Relaxed structures from a DFT study of perovskite SrZrO3 with 2 Na for Sr and 1 O vacancy in 8 formula units; lowest arrangement found, stress-free

They can include metastable forms, forms that only their symmetry keeps from distorting, and reference structures, such as a clean host or a free molecule. Many lattices were held, and may come from another functional. Learned potentials proposed many of the starting structures, and made any amorphous part.

A crystal, started in the perovskite structure (Na2Sr6Zr8O23), loosely relaxed in PBEsol with the lattice free:
{"group": "Pm", "cell": {"a": 8.094, "b": 8.222, "c": 8.165, "beta": 90.63}, "sites": [["Na", "1a", 0.4606, 0, 0.481], ["Na", "1b", 0.0366, 0.5, 0.0142], ["O", "1a", 0.2068, 0, 0.231], ["O", "1a", 0.3127, 0, 0.7525], ["O", "1a", 0.8043, 0, 0.2821], ["O", "1b", 0.2077, 0.5, 0.7364], ["O", "1b", 0.2919, 0.5, 0.2678], ["O", "1b", 0.6946, 0.5, 0.2295], ["O", "1b", 0.8142, 0.5, 0.8252], ["O", "2c", 0.2131, 0.2404, 0.4984], ["O", "2c", 0.285, 0.2618, 0.9982], ["O", "2c", 0.4997, 0.206, 0.2771], ["O", "2c", 0.5105, 0.3016, 0.7302], ["O", "2c", 0.7225, 0.1907, 0.9947], ["O", "2c", 0.7808, 0.2857, 0.5085], ["O", "2c", 0.9964, 0.1809, 0.7675], ["O", "2c", 0.9976, 0.2953, 0.2192], ["Sr", "1a", 0.0137, 0, 0.505], ["Sr", "1a", 0.4803, 0, 0.0251], ["Sr", "1a", 0.9831, 0, 0.0159], ["Sr", "1b", 0.0198, 0.5, 0.4731], ["Sr", "1b", 0.4851, 0.5, 0.9981], ["Sr", "1b", 0.5088, 0.5, 0.4867], ["Zr", "2c", 0.248, 0.2499, 0.2484], ["Zr", "2c", 0.2534, 0.248, 0.7481], ["Zr", "2c", 0.7494, 0.2481, 0.2525], ["Zr", "2c", 0.7627, 0.2763, 0.7622]]}

A crystal, started in the perovskite structure (2 Na, 23 O, 6 Sr and 8 Zr atoms), loosely relaxed in PBEsol with the lattice free:
39
Lattice="8.1381 -0.0205 0.0157 -0.0205 8.2068 0.0021 0.0157 0.002 8.143" pbc="T T T"
O 2.197 6.64 0.041
Sr 4.186 8.137 0.031
O 1.869 1.487 0.08
O 6.226 2.422 0.066
O 5.756 5.931 0.052
O 2.603 4.061 1.625
O 6.398 -0.011 1.745
O 0.055 6.052 1.796
O 4.053 1.517 1.958
Zr 2.123 2.204 1.978
Zr 2.094 5.914 1.956
Zr 6.11 2.04 2.068
Zr 6.069 6.162 2.082
O 3.992 6.606 2.337
O 0.099 2.09 2.357
O 5.946 4.101 2.493
O 2.351 2.145 4.039
O 1.832 5.771 4.011
O 5.962 1.711 4.127
O 6.4 6.437 4.115
Sr 4.075 0.12 4.21
Sr 7.972 0.16 4.217
Sr 7.95 4.149 4.197
Sr 4.004 4.154 4.217
O 1.747 8.158 5.747
O 5.884 4.093 5.785
O 4.06 6.404 5.834
O 0.025 2.26 5.85
Zr 2.02 6.122 6.135
Zr 2.044 2.028 6.19
Zr 6.111 2.075 6.208
Zr 6.077 6.137 6.164
O 4.092 1.668 6.311
O 2.398 4.057 6.294
O 6.406 -0.013 6.427
O 8.133 5.838 6.401
Na 4.267 4.055 7.96
Na 7.793 4.224 8.116
Sr 0.022 8.015 8.11

A crystal, started in the perovskite structure (2 Na, 23 O, 6 Sr and 8 Zr atoms), loosely relaxed in PBEsol with the lattice free:
39
Lattice="8.154 -0.001 0.0199 -0.0011 8.2054 0.0197 0.0199 0.0197 8.1311" pbc="T T T"
Sr 8.071 0.112 0.022
O 2.166 1.525 0.037
O 5.929 1.671 0.054
O 6.285 6.566 0.074
O 1.831 6.696 0.072
O 2.444 4.101 1.536
O 0.056 1.918 1.851
O 5.836 4.104 1.857
O 4.016 6.651 1.939
Zr 2.086 2.23 1.953
Zr 2.095 5.968 1.965
Zr 6.089 2.037 2.072
Zr 6.133 6.158 2.078
O 4.005 1.65 2.327
O 0.068 6.096 2.333
O 6.295 8.201 2.509
O 1.806 2.334 4.01
O 2.318 5.907 4.034
O 6.332 2.404 4.113
Sr 4.155 4.063 4.135
O 5.842 5.859 4.134
Sr 4.185 8.026 4.086
Sr 8.043 0.174 4.236
Sr 8.119 4.231 4.344
O 2.321 0.027 5.725
O 5.876 0.029 5.829
O 8.157 6.46 5.829
O 4.073 2.424 5.987
Zr 2.047 2.075 6.13
O 8.154 1.717 6.249
Zr 6.103 2.103 6.172
Zr 2.037 6.179 6.161
Zr 6.131 6.157 6.198
O 1.667 4.131 6.296
O 6.459 4.132 6.396
O 4.074 5.956 6.415
Na 4.325 4.093 8.002
Sr 4.115 8.135 8.044
Na 8.075 4.049 8.059

A crystal, started in the perovskite structure (Na2Sr6Zr8O23), loosely relaxed in PBEsol with the lattice free:
{"group": "Pm", "cell": {"a": 8.156, "b": 8.191, "c": 8.159, "beta": 90.08}, "sites": [["Na", "1a", 0.0375, 0, 0.486], ["Na", "1a", 0.4505, 0, 0.5211], ["O", "1a", 0.2214, 0, 0.7174], ["O", "1a", 0.2966, 0, 0.2794], ["O", "1a", 0.7176, 0, 0.205], ["O", "1a", 0.8156, 0, 0.7632], ["O", "1b", 0.2095, 0.5, 0.2208], ["O", "1b", 0.2846, 0.5, 0.802], ["O", "1b", 0.8016, 0.5, 0.2492], ["O", "2c", 0.2252, 0.2075, 0.0037], ["O", "2c", 0.262, 0.2962, 0.5036], ["O", "2c", 0.4988, 0.2953, 0.2306], ["O", "2c", 0.5047, 0.2279, 0.7753], ["O", "2c", 0.7275, 0.2919, 0.5073], ["O", "2c", 0.7643, 0.2919, 0.9909], ["O", "2c", 0.9937, 0.3134, 0.7384], ["O", "2c", 0.9973, 0.2047, 0.273], ["Sr", "1a", 0, 0, 0.0299], ["Sr", "1a", 0.4727, 0, 0.0131], ["Sr", "1b", 0.0024, 0.5, 0.9962], ["Sr", "1b", 0.0033, 0.5, 0.487], ["Sr", "1b", 0.4916, 0.5, 0.4791], ["Sr", "1b", 0.5032, 0.5, 0.007], ["Zr", "2c", 0.2454, 0.2524, 0.7517], ["Zr", "2c", 0.2474, 0.2481, 0.2557], ["Zr", "2c", 0.7491, 0.2521, 0.2521], ["Zr", "2c", 0.7563, 0.231, 0.7477]]}

A crystal, started in the perovskite structure (Na2Sr6Zr8O23), loosely relaxed in PBEsol with the lattice free:
{"group": "C2", "cell": {"a": 11.514, "b": 11.498, "c": 8.208, "beta": 90.1}, "sites": [["Na", "2a", 0, 0.4844, 0], ["Na", "2b", 0, 0.0151, 0.5], ["O", "2a", 0, 0.2836, 0], ["O", "2b", 0, 0.2143, 0.5], ["O", "2b", 0, 0.813, 0.5], ["O", "4c", 0.111, 0.6204, 0.298], ["O", "4c", 0.1162, 0.1151, 0.2051], ["O", "4c", 0.1177, 0.8797, 0.8127], ["O", "4c", 0.1202, 0.3794, 0.6997], ["O", "4c", 0.1336, 0.8578, 0.1868], ["O", "4c", 0.1376, 0.6436, 0.7268], ["O", "4c", 0.1393, 0.3583, 0.2888], ["O", "4c", 0.1419, 0.1389, 0.7878], ["O", "4c", 0.2061, 0.501, 0.0013], ["O", "4c", 0.2172, 0.0068, 0.4986], ["Sr", "2a", 0, 0.0022, 0], ["Sr", "2b", 0, 0.4903, 0.5], ["Sr", "4c", 0.2323, 0.2349, 0.509], ["Sr", "4c", 0.2367, 0.2536, 0.0202], ["Zr", "4c", 0.001, 0.7593, 0.7254], ["Zr", "4c", 0.0016, 0.248, 0.7511], ["Zr", "4c", 0.2475, 0.4994, 0.2483], ["Zr", "4c", 0.2499, 0.997, 0.2458]]}

A crystal, started in the perovskite structure (Na2Sr6Zr8O23), relaxed in PBEsol with the lattice free:
{"group": "Pm", "cell": {"a": 8.116, "b": 8.208, "c": 8.153, "beta": 90.58}, "sites": [["Na", "1b", 0.5193, 0.5, 0.4742], ["Na", "1b", 0.962, 0.5, 0.4943], ["O", "1a", 0.2014, 0, 0.2232], ["O", "1a", 0.7015, 0, 0.7343], ["O", "1a", 0.7811, 0, 0.2929], ["O", "1b", 0.1905, 0.5, 0.6923], ["O", "1b", 0.2993, 0.5, 0.2675], ["O", "1b", 0.7176, 0.5, 0.2135], ["O", "1b", 0.7767, 0.5, 0.8006], ["O", "2c", 0.0011, 0.1873, 0.7387], ["O", "2c", 0.2122, 0.277, 0], ["O", "2c", 0.2719, 0.1873, 0.5127], ["O", "2c", 0.4855, 0.26, 0.7997], ["O", "2c", 0.498, 0.2064, 0.2279], ["O", "2c", 0.7109, 0.279, 0.5097], ["O", "2c", 0.7754, 0.2132, 0.0099], ["O", "2c", 0.9994, 0.2921, 0.2888], ["Sr", "1a", 0.0129, 0, 0.4933], ["Sr", "1a", 0.5171, 0, 0.4848], ["Sr", "1a", 0.5296, 0, 0.0052], ["Sr", "1a", 0.9926, 0, 0.0008], ["Sr", "1b", 0.4912, 0.5, 0.0161], ["Sr", "1b", 0.9842, 0.5, 0.0364], ["Zr", "2c", 0.2381, 0.2734, 0.7443], ["Zr", "2c", 0.2489, 0.2499, 0.2581], ["Zr", "2c", 0.7457, 0.2505, 0.7554], ["Zr", "2c", 0.7501, 0.2522, 0.2614]]}

A crystal, started in the perovskite structure (Na2Sr6Zr8O23), relaxed in r2SCAN+rVV10 with the lattice free:
{"group": "Pm", "cell": {"a": 8.131, "b": 8.222, "c": 8.167, "beta": 90.54}, "sites": [["Na", "1b", 0.5223, 0.5, 0.4715], ["Na", "1b", 0.9597, 0.5, 0.4944], ["O", "1a", 0.2032, 0, 0.2228], ["O", "1a", 0.7027, 0, 0.7343], ["O", "1a", 0.781, 0, 0.2915], ["O", "1b", 0.1876, 0.5, 0.6915], ["O", "1b", 0.3006, 0.5, 0.2704], ["O", "1b", 0.7172, 0.5, 0.2155], ["O", "1b", 0.7775, 0.5, 0.799], ["O", "2c", 0.0013, 0.1877, 0.7388], ["O", "2c", 0.2128, 0.2779, 0.0001], ["O", "2c", 0.2722, 0.187, 0.513], ["O", "2c", 0.4854, 0.2602, 0.7988], ["O", "2c", 0.4981, 0.2074, 0.2281], ["O", "2c", 0.7112, 0.28, 0.5095], ["O", "2c", 0.7756, 0.2155, 0.0097], ["O", "2c", 0.9996, 0.2922, 0.2902], ["Sr", "1a", 0.0117, 0, 0.4935], ["Sr", "1a", 0.5167, 0, 0.4854], ["Sr", "1a", 0.5264, 0, 0.0054], ["Sr", "1a", 0.9924, 0, 0.0013], ["Sr", "1b", 0.4914, 0.5, 0.0163], ["Sr", "1b", 0.984, 0.5, 0.0349], ["Zr", "2c", 0.2377, 0.2739, 0.7439], ["Zr", "2c", 0.249, 0.2506, 0.2591], ["Zr", "2c", 0.7455, 0.2508, 0.7551], ["Zr", "2c", 0.7501, 0.2525, 0.2614]]}

A crystal, started in the perovskite structure (Na2Sr6Zr8O23), relaxed in LDA with the lattice free:
{"group": "Pm", "cell": {"a": 8.041, "b": 8.136, "c": 8.082, "beta": 90.62}, "sites": [["Na", "1b", 0.5213, 0.5, 0.4696], ["Na", "1b", 0.9611, 0.5, 0.4945], ["O", "1a", 0.1995, 0, 0.2231], ["O", "1a", 0.6996, 0, 0.7334], ["O", "1a", 0.7828, 0, 0.2949], ["O", "1b", 0.1866, 0.5, 0.6896], ["O", "1b", 0.3033, 0.5, 0.268], ["O", "1b", 0.7168, 0.5, 0.2119], ["O", "1b", 0.7773, 0.5, 0.803], ["O", "2c", 0.0007, 0.1856, 0.7378], ["O", "2c", 0.2099, 0.2782, 0.0004], ["O", "2c", 0.2734, 0.1856, 0.5128], ["O", "2c", 0.4853, 0.2606, 0.8029], ["O", "2c", 0.4984, 0.2044, 0.2266], ["O", "2c", 0.7073, 0.2813, 0.5096], ["O", "2c", 0.7773, 0.2118, 0.0101], ["O", "2c", 0, 0.295, 0.2923], ["Sr", "1a", 0.0148, 0, 0.4927], ["Sr", "1a", 0.518, 0, 0.4833], ["Sr", "1a", 0.5302, 0, 0.0038], ["Sr", "1a", 0.994, 0, 0.999], ["Sr", "1b", 0.4907, 0.5, 0.0155], ["Sr", "1b", 0.9839, 0.5, 0.0372], ["Zr", "2c", 0.2377, 0.2736, 0.7441], ["Zr", "2c", 0.2495, 0.2501, 0.2585], ["Zr", "2c", 0.7454, 0.2508, 0.7552], ["Zr", "2c", 0.7507, 0.2522, 0.2615]]}
